Simulation summary

When the reaction Rh(EtCp)(cod)* → Rh(cod)* + (EtCp)* on Rh(100) (cod: 1,5-cyclooctadiene) is calculated with harmonic transition-state theory on RPBE//rev-vdW-DF2 (remark: an adsorbed state has a lower form, perhaps behind a barrier; only an estimate, as no saddle converged; the reactant is unbound in this method, so this means little), the log10 of the rate constant of the forward reaction in s⁻¹ at 200 °C is 5.5, the log10 of the rate constant of the forward reaction in s⁻¹ at 300 °C is 6.7 and the log10 of the rate constant of the forward reaction in s⁻¹ at 400 °C is 7.5.